Computed values

Within r²SCAN, an O atom (bonded to 3 In; 3.17 Å from the defect) at an O vacancy (charge +2; the missing O was bonded to 3 In and 1 Zn; nearest metals In at 2.1 Å, Zn at 2.2 Å, In at 2.4 Å, In at 2.9 Å and Ga at 3.0 Å) in InGaZnO₄ with an amorphous structure (remark: not checked against measurements; a learned potential made the glass; without the cell's charged background, about 0.2 eV higher per unit of positive charge; with the core hole its sign may differ) is found to have an initial-state O 1s binding-energy shift (relative to its element's mean in the defect-free film) of -0.22 eV and an initial-state O 1s binding-energy shift (relative to the same atom without the defect) of -0.12 eV.
An O atom (bonded to 4 In; 3.60 Å from the defect) at interstitial H (charge -1; as a hydroxyl; nearest metals Zn at 2.6 Å, In at 2.7 Å, In at 2.8 Å, Zn at 2.9 Å and Zn at 2.9 Å) in amorphous ternary oxide containing indium and zinc in a mole ratio of 1 to 3 was studied in r²SCAN (remark: not checked against measurements; a learned potential made the glass; it may ionize in a larger cell; metals trap two of the electrons, and in HSE06 such forms are almost never as stable as charge +1; without the cell's charged background, about 0.2 eV higher per unit of positive charge; with the core hole its sign may differ), where its initial-state O 1s binding-energy shift (relative to its element's mean in the defect-free film) equals 0.12 eV and its initial-state O 1s binding-energy shift (relative to the same atom without the defect) equals 0.09 eV.
Within r²SCAN, an O atom (bonded to 1 In, 1 Ga and 1 Zn; 3.65 Å from the defect) at an O vacancy (charge 0; the missing O was bonded to 2 In and 2 Zn; nearest metals In at 1.7 Å, In at 2.2 Å, Zn at 2.2 Å, Zn at 2.6 Å and In at 3.4 Å) in amorphous In-Ga-Zn oxide (In:Ga:Zn = 4:2:3) (remark: not checked against measurements; a learned potential made the glass; with the core hole its sign may differ) is found to have an initial-state O 1s binding-energy shift (relative to its element's mean in the defect-free film) of -0.45 eV and an initial-state O 1s binding-energy shift (relative to the same atom without the defect) of -0.07 eV.
An O atom (bonded to 2 In and 2 Ga; 3.05 Å from the defect) at an O vacancy (charge 0; the missing O was bonded to 1 In and 2 Ga; nearest metals Ga at 1.6 Å, In at 1.7 Å, Ga at 2.4 Å, Zn at 2.6 Å and In at 3.4 Å) in amorphous 3:1:1 indium-gallium-zinc oxide was studied in r²SCAN (remark: not checked against measurements; a learned potential made the glass; with the core hole its sign may differ), where its initial-state O 1s binding-energy shift (relative to its element's mean in the defect-free film) equals 0.33 eV and its initial-state O 1s binding-energy shift (relative to the same atom without the defect) equals -0.23 eV.
Within r²SCAN, an O atom (bonded to 2 Ga and 1 Zn; 3.04 Å from the defect) at an O vacancy holding one H (charge -1; as H on metal; the missing O was bonded to 1 Ga and 2 Zn; nearest metals Zn at 1.6 Å, Zn at 1.7 Å, Zn at 2.1 Å, Zn at 2.2 Å and Zn at 3.3 Å) in amorphous 1:1:4 indium-gallium-zinc oxide (remark: not checked against measurements; a learned potential made the glass; it may ionize in a larger cell; metals trap two of the electrons, and in HSE06 such forms are almost never as stable as charge +1; includes a lasting rearrangement of the glass; without the cell's charged background, about 0.2 eV higher per unit of positive charge; with the core hole its sign may differ) is found to have an initial-state O 1s binding-energy shift (relative to its element's mean in the defect-free film) of 0.13 eV and an initial-state O 1s binding-energy shift (relative to the same atom without the defect) of -0.01 eV.
An O atom (bonded to 3 In; 2.86 Å from the defect) at interstitial H (charge -1; as a hydroxyl; nearest metals In at 2.6 Å, In at 2.7 Å, In at 2.8 Å, In at 2.8 Å and In at 3.1 Å) in In₂O₃ with an amorphous structure was studied in r²SCAN (remark: not checked against measurements; a learned potential made the glass; it may ionize in a larger cell; metals trap two of the electrons, and in HSE06 such forms are almost never as stable as charge +1; includes a lasting rearrangement of the glass; without the cell's charged background, about 0.2 eV higher per unit of positive charge; with the core hole its sign may differ), where its initial-state O 1s binding-energy shift (relative to its element's mean in the defect-free film) equals -0.11 eV and its initial-state O 1s binding-energy shift (relative to the same atom without the defect) equals 0.08 eV.
An O atom (bonded to 4 Zn; 2.79 Å from the defect) at interstitial H (charge -1; as H on metal; nearest metals Zn at 1.7 Å, Zn at 1.9 Å, Zn at 2.3 Å, Zn at 2.6 Å and Zn at 3.1 Å) in amorphous ternary oxide containing indium and zinc in a mole ratio of 1 to 5 was studied in r²SCAN (remark: not checked against measurements; a learned potential made the glass; usually not the lowest form at this charge; without the cell's charged background, about 0.2 eV higher per unit of positive charge; with the core hole its sign may differ), where its initial-state O 1s binding-energy shift (relative to its element's mean in the defect-free film) equals 0.01 eV and its initial-state O 1s binding-energy shift (relative to the same atom without the defect) equals -0.22 eV.
An O atom (bonded to 4 In; 2.86 Å from the defect) at an O vacancy holding two H (charge 0; as two H on metals; the missing O was bonded to 2 In and 2 Zn; nearest metals Zn at 1.8 Å, In at 2.2 Å, In at 2.4 Å, Zn at 3.0 Å and Ga at 3.4 Å) in amorphous In-Ga-Zn oxide (In:Ga:Zn = 1:1:2) was studied in r²SCAN (remark: not checked against measurements; a learned potential made the glass; with the core hole its sign may differ), where its initial-state O 1s binding-energy shift (relative to its element's mean in the defect-free film) equals 0.00 eV and its initial-state O 1s binding-energy shift (relative to the same atom without the defect) equals -0.13 eV.
Within r²SCAN, an O atom (of a hydroxyl; neighbours Ga at 1.89 Å (which has 4 O), In at 2.22 Å (6 O); H at 0.966 Å; 0.97 Å from the defect) at interstitial H (charge +1; as a hydroxyl; nearest metals Ga at 2.5 Å, In at 2.7 Å, In at 3.0 Å, In at 3.3 Å and Zn at 3.5 Å) in amorphous 2:1:1 indium-gallium-zinc oxide (remark: not checked against measurements; a learned potential made the glass; without the cell's charged background, about 0.2 eV higher per unit of positive charge; with the core hole its sign may differ) is found to have an initial-state O 1s binding-energy shift (relative to its element's mean in the defect-free film) of 1.44 eV and an initial-state O 1s binding-energy shift (relative to the same atom without the defect) of 1.67 eV.
An O atom (bonded to 2 In and 1 Zn; to 3 In and 1 Zn without the defect; 1.60 Å from the defect) at interstitial H (charge +1; as a hydroxyl; nearest metals In at 2.3 Å, Zn at 2.5 Å, In at 2.6 Å, In at 2.6 Å and In at 2.9 Å) in amorphous In-Zn oxide (In:Zn = 1:1) was studied in r²SCAN (remark: not checked against measurements; a learned potential made the glass; without the cell's charged background, about 0.2 eV higher per unit of positive charge; with the core hole its sign may differ), where its initial-state O 1s binding-energy shift (relative to its element's mean in the defect-free film) equals -0.20 eV and its initial-state O 1s binding-energy shift (relative to the same atom without the defect) equals 0.01 eV.
An O atom (bonded to 3 In; to 4 In without the defect; 3.84 Å from the defect) at interstitial H (charge +1; as a hydroxyl; nearest metals Ga at 2.4 Å, Zn at 2.5 Å, Ga at 2.5 Å, Ga at 2.8 Å and In at 2.9 Å) in amorphous In-Ga-Zn oxide (In:Ga:Zn = 2:2:1) was studied in r²SCAN (remark: not checked against measurements; a learned potential made the glass; includes a lasting rearrangement of the glass; without the cell's charged background, about 0.2 eV higher per unit of positive charge; with the core hole its sign may differ), where its initial-state O 1s binding-energy shift (relative to its element's mean in the defect-free film) equals -0.30 eV and its initial-state O 1s binding-energy shift (relative to the same atom without the defect) equals -0.06 eV.
Within r²SCAN, an O atom (bonded to 2 Ga and 2 Zn; 3.33 Å from the defect) at an O vacancy (charge 0; the missing O was bonded to 1 Ga and 2 Zn; nearest metals Zn at 1.4 Å, Ga at 1.5 Å, Zn at 2.2 Å, Ga at 3.2 Å and Ga at 3.5 Å) in amorphous ternary oxide containing gallium and zinc in a mole ratio of 1 to 2 (remark: not checked against measurements; a learned potential made the glass; with the core hole its sign may differ) is found to have an initial-state O 1s binding-energy shift (relative to its element's mean in the defect-free film) of 0.38 eV and an initial-state O 1s binding-energy shift (relative to the same atom without the defect) of 0.10 eV.
An O atom (bonded to 1 Ga and 2 Zn; 2.95 Å from the defect) at interstitial H (charge -1; as H on metal; nearest metals Zn at 1.6 Å, Zn at 1.6 Å, In at 2.7 Å, Zn at 3.1 Å and Zn at 3.2 Å) in amorphous 1:3:6 indium-gallium-zinc oxide was studied in r²SCAN (remark: not checked against measurements; a learned potential made the glass; usually not the lowest form at this charge; includes a lasting rearrangement of the glass; without the cell's charged background, about 0.2 eV higher per unit of positive charge; with the core hole its sign may differ), where its initial-state O 1s binding-energy shift (relative to its element's mean in the defect-free film) equals -0.16 eV and its initial-state O 1s binding-energy shift (relative to the same atom without the defect) equals -0.21 eV.